Simulation summary

- the reaction RuH2(PF3)4(g) + 1/8 chd(g) → Ru(s) + 4 PF3(g) + 3/4 CH4(g), chd: 1,3-cyclohexadiene: r²SCAN+rVV10//rev-vdW-DF2 (remark: this method missed its lab check, putting depositions too far uphill) electronic reaction energy 2.26 eV, reaction free energy with each gas at 1 bar (200 °C) -0.58 eV, reaction free energy with each gas at 1 bar (300 °C) -1.14 eV, reaction free energy with each gas at 1 bar (400 °C) -1.69 eV